Task: estimate the r²SCAN+rVV10 result for C$_{8}$H$_{6}$ClN$_{3}$O (P$\bar{1}$, No. 2).
Answer: electron band mass 3.90 m_0

Task: estimate the DFT (r2SCAN) result for ZnNiV (Pmmn, No. 59).
Answer: logarithmic derivative of the magnetic moment with respect to volume 8.69 and K 157 GPa

Q: What does DFT (r2SCAN) give for InTaRh$_{2}$ (I4/mmm, No. 139)?
A: The Rh 4d PDOS per atom integrated over occupied states is 8.3, the occupied Rh 4d band center relative to the Fermi level is -3.31 eV, the Ta 5d PDOS per atom integrated over occupied states is 3.7, the occupied Ta 5d band center relative to the Fermi level is -3.43 eV, the In 5s PDOS per atom integrated over occupied states is 1.1 and the occupied In 5s band center relative to the Fermi level is -7.32 eV.

Task: estimate the DFT (r2SCAN) result for HfZrN2 (P63/mmc).
Answer: 5d-projected local density of states at the Fermi level per eV per hafnium atom 0.070, 4d-projected local density of states at the Fermi level per eV per zirconium atom 0.12 and 2p-projected local density of states at the Fermi level per eV per nitrogen atom 0.022

Task: estimate the r²SCAN+rVV10 result for CHF2KO4S2 (P21/c).
Answer: bulk modulus B 22 GPa

Task: estimate the DFT (r2SCAN) result for MoLiNaO$_{4}$ (Cmcm, No. 63).
Answer: valence-band separation E$_{v1}$ − E$_{v2}$ 0.00 eV

Q: What does DFT (r2SCAN) give for PdCoZr$_{2}$ (C2/m, No. 12)?
A: The Bader partial charge averaged over Zr sites is 1.46 e, the Bader partial charge averaged over Co sites is -1.51 e and the Bader partial charge averaged over Pd sites is -1.42 e.

Q: What does r²SCAN+rVV10 give for Zr$_{2}$PdSe$_{6}$ (C2/m, No. 12)?
A: The intensity reflection coefficient at 450 nm is 32 %, the intensity reflection coefficient at 550 nm is 37 %, the intensity reflection coefficient at 633 nm is 34 % and the intensity reflection coefficient at 650 nm is 33 %.

Task: estimate the DFT (r2SCAN) result for Al$_{5}$Co$_{2}$Hf (I4/mmm, No. 139).
Answer: bulk modulus B 137 GPa

Task: estimate the DFT (r2SCAN) result for CaAu2Al (Pnma).
Answer: 3d-projected local density of states at the Fermi level per eV per calcium atom 0.30, 5d-projected local density of states at the Fermi level per eV per gold atom 0.056 and 3p-projected local density of states at the Fermi level per eV per aluminum atom 0.45

Task: estimate the r²SCAN+rVV10 result for ordered CdTe$_{0.75}$S$_{0.25}$ (Pmn2$_{1}$, No. 31).
Answer: electron effective mass along c 0.11 m_0, electron effective mass along the b axis 0.12 m_0 and electron effective mass along [100] 0.12 m_0

Task: estimate the r²SCAN+rVV10 result for C$_{14}$H$_{14}$N$_{4}$O$_{7}$ (P2$_{1}$, No. 4).
Answer: mean atomic volume 9.5 Å³/atom

Q: What does DFT (r2SCAN) give for PtFr$_{2}$H$_{6}$ (Fm$\bar{3}$m, No. 225)?
A: The E$_{f}$ is -0.44 eV atom⁻¹.

Q: What does DFT (r2SCAN) give for VBeNaS$_{3}$ (Cmcm, No. 63)?
A: The closest Be–S contact distance is 2.09 Å, the closest V–S contact distance is 2.43 Å and the closest Na–S contact distance is 2.88 Å.

Q: What does r²SCAN shifted to the HSE06 gap give for Sr7Ag2Al6F34 (C2/m)?
A: The long-wavelength index of refraction is 1.46, the ε$_{∞}$ is 2.13, the n at 589 nm is 1.47, the Δn (long-wavelength limit) is 0.003, the birefringence at 589 nm is 0.003 and the V$_{d}$ is 110.

Task: estimate the DFT (r2SCAN) result for PuULi$_{2}$N$_{4}$ (I$\bar{4}$m2, No. 119).
Answer: Pu spin moment magnitude (with SOC) 3.28 μ_B and total spin magnetization with SOC 3.81 μB per formula unit